crystal & system & functional & remark & intrinsic coercive field from the path's steepest slope (forward) [MV/cm] & intrinsic coercive field from the path's steepest slope (backward) [MV/cm] \\
\hline
polar orthorhombic (Pca21) Hf0.5Zr0.5O2 with Ca on 3.12% of the cation sites, compensating vacancies on 1.56% of the O sites and uncompensated vacancies on 1.56% of the O sites & stress-free, one quasi-random Zr16Hf15CaO62 cell, uniform polarization reversal with oxygen crossing the cation planes, through Pbcm & r2SCAN+rVV10 & this method missed its lab check; real films switch at far lower fields & 16.4 & 16.0 \\
polar orthorhombic HfO2 (space group Pca2_1) with 6.25% of the cations replaced by La and 3.12% by Mo & zero external stress, single Hf29La2MoO64 SQS cell, concerted ferroelectric switching by O migration across the cation layers via Pbcm & r2SCAN+rVV10 & this method missed its lab check; real films switch at far lower fields & 17.4 & 17.3 \\
wurtzite Ga0.75Sc0.25N with Y on 2.08% of the cation sites & stress-free, one quasi-random Ga35Sc12YN48 cell, uniform polarization reversal through the layered hexagonal structure & DFT-r2SCAN & the same calculation in r2SCAN+rVV10 missed its lab check; real films switch at far lower fields & 25.9 & 25.7 \\
Li-Zr co-doped wurtzite GaN with 2.08% Li and 4.17% Zr on the cation sites & zero stress, single Ga45Zr2LiN48 SQS, homogeneous polarization switching via the nonpolar h-BN-like phase & DFT-PBEsol & the same calculation in r2SCAN+rVV10 missed its lab check; real films switch at far lower fields & 33.3 & 33.1 \\
In-substituted wurtzite GaN (33.3% cation-site substitution) & zero stress, single Ga32In16N48 SQS, homogeneous polarization switching via the nonpolar h-BN-like phase & DFT (LDA) & the same calculation in r2SCAN+rVV10 missed its lab check; real films switch at far lower fields & 36.9 & 37.3 \\
Mg-substituted wurtzite ZnO (50% cation-site substitution) & ε = +2% (biaxial), (0001) film, Zn24Mg24O48 SQS supercell, collective wurtzite-to-wurtzite inversion via the layered-hexagonal geometry & DFT-r2SCAN & the same calculation in r2SCAN+rVV10 missed its lab check; real films switch at far lower fields & 11.3 & 11.3 \\
wurtzite Al0.75Sc0.25N with Ga on 16.7% of the cation sites & (0001) film at +1% biaxial strain, one quasi-random Al28Sc12Ga8N48 cell, uniform polarization reversal through the layered hexagonal structure & r2SCAN+rVV10 & this method missed its lab check; real films switch at far lower fields & 25.0 & 24.4 \\
polar o-Hf0.5Zr0.5O2 with 6.25% of the cations replaced by Mn and 3.12% of the O sites left vacant as compensation & zero stress, single Hf15Zr15Mn2O62 SQS cell, homogeneous polarization switching with polar and spacer layers interchanged & DFT-r2SCAN & the same calculation in r2SCAN+rVV10 missed its lab check; real films switch at far lower fields & 10.2 & 6.3 \\
polar o-ZrO2 with 6.25% of the cations replaced by Si & biaxially strained (-2%) (001) film, single Zr30Si2O64 SQS, coherent polarization reversal through the tetragonal structure & DFT-r2SCAN & the same calculation in r2SCAN+rVV10 missed its lab check; real films switch at far lower fields & 16.1 & 16.7 \\
polar orthorhombic HfO2 (space group Pca2_1) with 12.5% of the cations replaced by Al and 12.5% by Ta & zero stress, single Hf24Al4Ta4O64 SQS cell, homogeneous polarization switching with polar and spacer layers interchanged & DFT (LDA) & the same calculation in r2SCAN+rVV10 missed its lab check; real films switch at far lower fields & 9.2 & 9.3 \\
wurtzite GaN with B on 2.08% of the cation sites & stress-free, one quasi-random Ga47BN48 cell, uniform polarization reversal through the layered hexagonal structure & r2SCAN+rVV10 & this method missed its lab check; real films switch at far lower fields & 37.6 & 37.6 \\
ZrO2 with niobium on 12.5% of its cation sites and charge-compensating vacancies on 3.12% of its cation sites, in the polar orthorhombic Pca2_1 phase & zero stress, single Zr27Nb4O64 SQS cell, homogeneous polarization switching with polar and spacer layers interchanged & DFT-PBEsol & the same calculation in r2SCAN+rVV10 missed its lab check; real films switch at far lower fields & 9.9 & 6.9 \\